First-principles data

Compound	Space group	Case	Theory	Result
In$_2$AuSb$_3$	Imm2, orthorhombic	-	PBEsol	electronic DOS in a window of about ±0.2 eV centered on the Fermi energy 0.446 states/eV per atom; modulus of rigidity (Hill average) 6.40 GPa; E$_{Hill}$ 18.37 GPa; Poisson's ratio ν$_H$ in the Hill approximation 0.435; speed of sound (longitudinal, polycrystalline) 2.870 km s⁻¹; shear sound speed (polycrystalline) 0.974 km s⁻¹
Ti2GaAl	P4/mmm	+1.5% biaxial strain in the (001) plane	LDA	electronic DOS in a window of about ±0.2 eV centered on the Fermi energy 0.774 states/eV per atom; strain energy 4.326 meV per atom; average in-plane stress (σ$_{xx}$ + σ$_{yy}$)/2 (tensile > 0) 2.784 GPa
PbAl$_2$SnO$_6$	Fm$\bar{3}$m, cubic	same cell size and shape as PbV$_2$SnO$_6$	r2SCAN+rVV10	electronic DOS in a window of about ±0.2 eV centered on the Fermi energy 0.609 states/eV per atom
TiWN$_2$	R$\bar{3}$m, rhombohedral	-	r2SCAN	electronic DOS in a window of about ±0.2 eV centered on the Fermi energy 0.497 states/eV per atom; mean Fermi velocity ⟨v$_F$⟩ 6.180 10⁵ m/s